Calculated properties

Calculations on intermetallic Ti<sub>3</sub>Nb<sub>3</sub>Pb<sub>2</sub> in R32 (on the lattice of Ti3Nb3Pt2) with r2SCAN yield a reflectivity R(λ = 589 nm) of 58.03 %, a 589 nm refractive index of 3.357, an extinction coefficient at 589 nm of 3.607, a 193 nm refractive index of 1.845 and an extinction coefficient at 193 nm of 2.334.
Calculations on Ta<sub>3</sub>C (tantalum carbide) in Cmcm with PBEsol yield a reflectivity R(λ = 589 nm) of 52.76 % and a 193 nm refractive index of 2.152.
Calculations on NbAg3 in P4/nmm (-1.5% uniaxial strain along [001], other dimensions held) with r2SCAN-L yield a reflectivity R(λ = 589 nm) of 68.44 %, a 589 nm refractive index of 2.078, an extinction coefficient at 589 nm of 4.106, a 193 nm refractive index of 0.931 and an extinction coefficient at 193 nm of 1.746.
With r2SCAN, we obtain for K<sub>3</sub>Mg<sub>2</sub>F<sub>7</sub> (potassium magnesium fluoride) in I4/mmm a reflectivity R(λ = 589 nm) of 2.858 %, a 589 nm refractive index of 1.407, an extinction coefficient at 589 nm of 0.000, a 193 nm refractive index of 1.482 and an extinction coefficient at 193 nm of 0.000.